Computed values

When a two-dimensional crystal of GaInSSe (biaxial in-plane strain ε = +1.5%) is calculated with LDA, the ionization potential is 5.68 eV. When orthorhombic Ni₃CoZr₂Ge₃ [Amm2, #38] is calculated with optB88-vdW, the density of states within about 0.2 eV of the Fermi level is 0.678 states/eV per atom. When rhombohedral Li₂SiWO₆ [R3̄, #148] (R3̄ ordered phase, 0% dissimilar pairs) is calculated with r²SCAN, the volume is 10.0 Å³ per atom. When Fe4Pd3Pt2 [Imm2] is calculated with GGA-PBEsol, the volume is 13.5 Å³ per atom. We ran HSE06+BSE on MgLa2SiO6 [R-3] (-1.2% biaxial strain in the (0001) plane) and found that its refractive index at 589 nm with excitons is 2.140. We ran r²SCAN on bcc chromium (sheared by +6.75% between the [001] and [110] axes) (remark: doubtful) and found that its energy relative to the unstrained cell is 15.74 meV/atom and its shear stress is 7.042 GPa. When WNi4Al [F-43m] (on the lattice of WMn4Al) is calculated with GGA-PBEsol (remark: doubtful), the largest spin moment on one atom is 0.121 μB. When orthorhombic RhLi₂Cs₂O₄ [Immm, #71] is calculated with SCAN+rVV10, the theoretical band gap is 0.36 eV. When CdAg4As2 [R-3m] is calculated with HSE (remark: doubtful: it includes the strain energy of another functional's geometry), the formation energy is 0.05 eV per atom. We ran HSE06+D3 on cubic germanium tetrafluoride [I4̄3m, #217] and found that its theoretical band gap is 8.16 eV. We ran WC on cubic H₈P₂ClF [F4̄3m, #216] and found that its volume is 10.4 Å³ per atom. When monoclinic C₇H₃F₂P [P2₁/m, #11] is calculated with AK13, the mean electron effective mass is 5.34 electron masses. When cubic InMo₄Ti [F4̄3m, #216] is calculated with GGA-PBEsol (remark: without LO-TO splitting), the highest zone-center phonon frequency is 315 cm⁻¹. We ran SCAN on Sc3CoIn [P63/mmc] and found that its density of states within about 0.2 eV of the Fermi level is 0.887 states/eV per atom. We ran LDA on rhombohedral MgGe₃S₂Se₂ [R3̄m, #166] and found that its hole mass (harmonic mean over directions) is 0.182 m_e. When Mg2YSbO6 [R3] (+2.4% shear strain between [0001] and [1-100]) is calculated with HSEsol, the theoretical smallest direct gap is 5.450 eV.